First-principles data

Calculations on RuAsTe (P21/c) (at 300 K) with r²SCAN yield a cubic forces at classical thermal displacements percent of harmonic of 12, a four phonon percent of heat carrying phonons scattering of 4 and a tunnelling percent of conductivity of 1.